DFT results

O3ScV (0001) surface (No. 148), t_film = 9.3 Å / r²SCAN / calculated Eg 0.00 eV
AlFeGa (No. 107), neutral V_Fe defect, 27-atom host supercell, chemical potentials taken from the elemental phases / AM05 (remark: doubtful: it includes the strain energy of another functional's geometry) / formation energy 1.46 eV
Cu2FePt (No. 99) / PBEsol / density of states within about 0.2 eV of the Fermi energy 0.609 states/eV per atom / average vF 4.487 10⁵ m/s / spin polarisation in the vicinity of the Fermi level -39.47 % / Voigt–Reuss–Hill shear modulus 78.78 GPa / Young's modulus (Voigt–Reuss–Hill average) 208.0 GPa / elastic constant C11 321.5 GPa
LaMnO6Sb (No. 149) / HSE06 / lattice parameter a 5.112 Å / c lattice constant 5.216 Å / mass per unit volume 5.791 g cm⁻³ / mean nearest-neighbour (NN) spacing 1.968 Å / shortest interatomic distance d_min 1.898 Å
As2Ga4NP (100) surface (No. 121), t_film = 5.3 Å / r²SCAN / CBM depth below vacuum 4.50 eV
MgYGe (I4/mmm), Sn substituting for Ge, 1 in 10 / PET-MAD-S 1.6 (machine-learned potential) / ΔE_sub 0.36 eV
Hf3MnZr2 (100) surface (No. 65), t_film = 9.7 Å / LDA (remark: doubtful: it includes the strain energy of another functional's geometry) / surface energy σ 1.84 J m⁻²
CaO4Cl2 (Ccce), sheet, 1 layer / HISS / calculated Eg 5.72 eV
Hf2PSe2 (No. 166), freestanding sheet, N = 3 layers / optB86b-vdW (remark: doubtful) / work function φ 5.25 eV
Ga7P3As2Sb2 (Cm), neutral Ga vacancy (next to 4 Sb), 42-atom cell / HSE12s (remark: doubtful) / cell spin magnetic moment 0.500 Bohr magnetons / maximum spin magnetic moment on a single atom 0.083 Bohr magnetons
SrRhGe3 (I4mm), neutral Ge-on-Rh antisite, 25-atom cell, from the pure elements / BEEF-vdW (remark: doubtful: it includes the strain energy of another functional's geometry) / formation energy 1.96 eV
Ca2PdPtSn4 (No. 38), neutral V_Pd defect, 32-site supercell / PBEsol / density of states within about 0.4 eV of the Fermi energy 0.372 states/eV per atom
FePd6Al (P4/mmm), neutral Fe vacancy, 32-atom cell / r²SCAN / density of states within about 0.4 eV of the Fermi energy 0.765 states/eV per atom / spin polarisation in the vicinity of the Fermi level -15.88 % / cell spin magnetic moment 14.62 Bohr magnetons / maximum spin magnetic moment on a single atom 3.604 Bohr magnetons
magnesium metasilicate perovskite, S_O defect (4-fold site), substituted fraction x = 1/24 / HSE06 / calculated maximum bandgap in the neighbourhood of the Fermi energy 6.010 eV / calculated electronic gap between occupied and empty levels 6.010 eV [experimental value: undoped MgSiO3 (enstatite, Pbca): band gap 8.8 eV (300 K, normal-incidence specular reflectance)]
θ-Al2Cu (I4/mcm), Sb substituting for Al, 25% Sb / r2SCAN+SOC / density of states within about 0.4 eV of the Fermi energy 0.291 states/eV per atom
AsGa2N (No. 6), neutral As_N defect (site 2 of 3), 24-atom host supercell, chemical potentials taken from the elemental phases / r²SCAN / formation energy -0.65 eV
DyGa3InTi2 (No. 42) / PET-OMat-S (machine-learned potential) / heat of formation -0.45 eV per atom
zinc-blende ZnS, Te_Zn defect, substituted fraction x = 1/16 / r2SCAN+rVV10 / calculated maximum bandgap in the neighbourhood of the Fermi energy 1.555 eV / calculated electronic gap between occupied and empty levels 1.555 eV [experimental value: undoped ZnS (sphalerite, F-43m): band gap 3.6 eV]
RuZn3, (100) surface slab, slab thickness of about 7 Å / HSE06 / work function φ 4.22 eV
CdCl6CrTl (No. 149), neutral Cd_Cl defect, 27-site supercell / r2SCAN+rVV10 / cell spin magnetic moment 10 Bohr magnetons / maximum spin magnetic moment on a single atom 3.503 Bohr magnetons
OTeZr (No. 129) / r2SCAN+D3(BJ) / mean atomic volume 19.8 Å³/atom
La3RuTe2 (No. 139), Ba_La defect (6-fold site), substituted fraction x = 1/15 / r²SCAN / ΔE_sub 0.60 eV
AgCu2Mg (100) surface (No. 119), t_film = 7.7 Å / HSE06 / calculated Eg 0.00 eV
InN7Sc6 (No. 148), neutral O_i defect, 28-atom host supercell, chemical potentials taken from the elemental phases / WC (remark: doubtful: it includes the strain energy of another functional's geometry) / formation energy 0.63 eV
Pb3Se2Sn2Te3 (100) surface (No. 12), t_film = 12.7 Å / HSE06 / calculated Eg 0.61 eV
AgCrTe2 (R-3m) / r2SCAN+rVV10 / mean atomic volume 28.2 Å³/atom
Y3Rh2NiIn3 (P31m), Lu substituting for Y, 1 in 9 / PBEsol / density of states within about 0.4 eV of the Fermi energy 0.642 states/eV per atom
Ag2F8GaNi (No. 65) / PBEsol / heat of formation -1.70 eV per atom
HfPV2 (100) surface (No. 63), t_film = 6.7 Å / HISS / density of states within about 0.2 eV of the Fermi energy 0.588 states/eV per atom
La4ScY4 (101) surface (No. 139), t_film = 9.1 Å / PBEsol / surface energy σ 1.10 J m⁻²
Hf2Pd (No. 227), neutral N_i defect, 24-site supercell / r²SCAN / density of states within about 0.4 eV of the Fermi energy 0.807 states/eV per atom
Mg5NiO6 (C2/m), neutral Mg vacancy (site 1 of 3), 36-atom cell / PBEsol (remark: doubtful: the cell isn't fully relaxed) / cell spin magnetic moment 4 Bohr magnetons / maximum spin magnetic moment on a single atom 1.220 Bohr magnetons